Calculated properties

V3Co in Pm-3n, -1% biaxial strain in the (110) plane by DFT-r2SCAN → volume per atom 12 A^3/atom
Kr in P63/mmc by DFT (LDA) → volume per atom 38 A^3/atom